Na2MnVBr6 [R3]
functional: r2SCAN meta-GGA
site magnetic moment (max.): 4.50 μB
net magnetization: 0.09 T
energy by which FM order is favored over the best competing order: -1.7 meV per magnetic atom

Fe5CrO8 [C2/m]
functional: r2SCAN+U
formation energy: -1.77 eV atom⁻¹

Ba3Dy4O9 [R32]
functional: HSE06 hybrid DFT
remark: 4f levels left out
calculated minimum direct band gap: 4.78 eV

TiTaGaC [R3m]
functional: r2SCAN meta-GGA
volume: 13.9 Å³/atom

Ni3O4 [Pbam]
functional: r2SCAN+U
site magnetic moment (max.): 1.62 μB
net magnetization: 0.00 T
energy by which FM order is favored over the best competing order: -24 meV per magnetic atom

Na2LuIO6 [Pc]
functional: DFT (PBE)
magnetic moment: 0.00 μB per atom

BiMnO2Br [P4mm]
functional: r2SCAN+rVV10
volume: 19.5 Å³/atom

KCrOF4 [I4]
functional: r2SCAN+U
density: 2.21 g/cm^3
formation energy with respect to competing phases: 113 meV/atom

TeO3 [P41]
functional: DFT (PBE)
formation energy: -0.50 eV atom⁻¹
expt.: TeO3 (R-3c): formation enthalpy -348 kJ/mol (298 K)

Heusler-type Mn3Si
functional: r2SCAN meta-GGA
density: 7.12 g/cm^3
cohesive energy: 3.79 eV atom⁻¹
electronic DOS g(EF): 0.52 per eV per atom
expt.: density 6.6 g/cm³ (cubic, theoretical density)

FeF2 [C2/m]
functional: PBE+U
formation energy: -2.57 eV atom⁻¹
expt.: FeF2 (P42/mnm): formation enthalpy -711.3 kJ/mol (298 K)

La2Te3 [R-3c]
functional: r2SCAN+D4
density: 6.35 g/cm^3
formation energy with respect to competing phases: 77 meV/atom
expt.: La2Te3 (Th3P4-defect structure, I-43d): density 6.6 g/cm³